Simulation summary

H2O on hydroxylated β-Ga2O3(010) with 5.8 nm⁻² terminal and 5.8 nm⁻² bridging OH (molecular adsorption, coverage 0.73 nm⁻²) was studied in r²SCAN+rVV10, where its shortest O(adsorbate)-Ga(surface) bond length equals 2.07 Å, its minimum H···O distance of the O–H···O hydrogen bonds donated by the adsorbate equals 1.89 Å and its largest change in oxygen-hydrogen bond length on adsorption equals 0.019 Å.
Within r²SCAN+rVV10, atomic O/In0.5Ga0.5As(110), clean surface (coverage of 0.69 × 10¹⁴ cm⁻²) (remark: the alloy is an ordered stand-in; a bond of the surface opens) is found to have a shortest O(adsorbate)-Ga(surface) bond length of 1.80 Å and a shortest O(adsorbate)-As(surface) bond length of 1.80 Å.